DFT results

Ga3AlN4 (Cm) by HSE06@PBE -> calculated energy gap 3.73 eV [measured: Al0.25Ga0.75N (alloy): optical gap 4.2 eV (film, nanostructure, 10 K, approximate absorption edge, waveguide layer in GaN quantum dot heterostructure, photoluminescence excitation)]
titanium ditelluride, 2D form by PW91 -> calculated energy gap 0.00 eV
BaHfGe₂O₇ (Imma, no. 74) by r2SCAN+rVV10 -> calculated energy gap 2.79 eV
NbTiMoN₃ (Amm2, no. 38), +0.8% biaxial strain parallel to (001) by DFT (LDA) -> calculated energy gap 0.00 eV
rutile vanadium dioxide (P4₂/mnm, no. 136), uniaxial strain ε = -2% along [100] by DFT (LDA) -> calculated energy gap 0.00 eV [measured: unstrained VO2 (monoclinic M1, P21/c): optical gap 0.6 eV]
Ba3Mg2ZnB3O9F3 (R3) by HSE06@PBE -> calculated energy gap 5.67 eV
ordered Ge₀.₅Si₀.₅O₂ (R3̄m, no. 166) by HSE06@PBE -> calculated energy gap 5.91 eV
ordered Hf₀.₅Ti₀.₅O₂ (Pmc2₁, no. 26), +0.75% biaxial strain parallel to (100) by DFT (r2SCAN) -> calculated energy gap 3.17 eV [measured: Hf0.5Ti0.5O2 (orthorhombic, Pbcn): optical gap 3.42 eV (film, as deposited, indirect allowed transition, XPS Hf:Ti 0.48:0.52, optical absorption)]
tetragonal barium titanate (P4mm, no. 99) by hybrid DFT (HSE06) -> calculated energy gap 3.16 eV [measured: band gap 3.2 eV (tetragonal, approximate)]
Sr₂TiSnO₆ (I4/m, no. 87), +1.6% [100] uniaxial strain, lateral dimensions fixed by r2SCANh -> calculated energy gap 4.32 eV
ordered Sn₀.₅Ge₀.₂₅Si₀.₂₅O₂ (Cmm2, no. 35) by LAK -> calculated energy gap 2.76 eV
Ga₂B₄N₃P₃ (P3m1, no. 156), constrained to the Al₂B₄N₃P₃ lattice by rev-vdW-DF2 -> calculated energy gap 0.00 eV
TaNb₂N₃ (P2₁/m, no. 11), uniaxial strain ε = -2% along [001] by DFT-PBEsol -> calculated energy gap 0.00 eV
vacancy-ordered double perovskite cesium hexachloromolybdate(IV) (Fm3̄m, no. 225) by HSE03 -> calculated energy gap 0.00 eV
ScFeRh (Imma, no. 74) by PW91 -> calculated energy gap 0.00 eV
Li₁₂Sc₄SO₁₁ (Amm2, no. 38), constrained to the Li₁₂Mn₄SO₁₁ lattice by B3LYP (remark: doubtful: the step to a band edge, which was taken from another method's bands, may not hold here) -> calculated energy gap 1.57 eV
SnC2Si9 (P3), -2% biaxial strain in the (0001) plane by HSE06@PBE -> calculated energy gap 1.23 eV
AlGaZnO₄ (R3m, no. 160) by DFT-PBE -> calculated energy gap 2.07 eV
ordered AlP₀.₂As₀.₈ (R3m, no. 160), +1% biaxial strain parallel to (0001) by hybrid DFT (HSE06) -> calculated energy gap 2.07 eV
GaB₄N₃P₂ (R3m, no. 160), +3% biaxial strain parallel to (0001) by r2SCAN+rVV10 -> calculated energy gap 0.87 eV
CsRbMnF₆ (F4̄3m, no. 216) by PBEsol+U -> calculated energy gap 3.01 eV
TaVMoO8 (Cm), at 10 GPa by DFT-PBE -> calculated energy gap 1.08 eV
KNbF3 (Pm-3m), at 12 GPa by DFT-PBEsol -> calculated energy gap 0.00 eV
PbSc₂ZrO₆ (R32, no. 155) by hybrid DFT (HSE06) -> calculated energy gap 3.53 eV
CuPt-ordered In₀.₅Ga₀.₅As by TPSS -> calculated energy gap 0.00 eV [measured: In0.5Ga0.5As (alloy): band gap 0.8 eV (polycrystal, 100 K, direct, n = 5e16 to 2.5e18 cm-3, photoconductivity)]
MnTe (P63/mmc), +1.12% shear strain between [0001] and [11-20] by DFT-PBEsol -> calculated energy gap 0.00 eV [measured: unstrained MnTe (NiAs type, P63/mmc): band gap 1.3 eV]
Sc₂GaN₃ (I4/mmm, no. 139) by DFT (r2SCAN) -> calculated energy gap 0.85 eV
CaMgF₄ (Cmcm, no. 63) by PBE0@PBE -> calculated energy gap 8.77 eV
ReBiO₄ (Cmcm, no. 63), -3% [001] uniaxial strain, lateral dimensions fixed by DFT (LDA) -> calculated energy gap 0.00 eV
Ti3Co3GeSi2 (P-62m), at 6 GPa by DFT-PBE -> calculated energy gap 0.00 eV
Rb₂NiTe₂ (Immm, no. 71), uniaxial strain ε = +2% along [010] by PBE0 -> calculated energy gap 2.11 eV
RuCoSi₄ (R3̄m, no. 166), under 7.5 GPa by DFT-PBE -> calculated energy gap 0.00 eV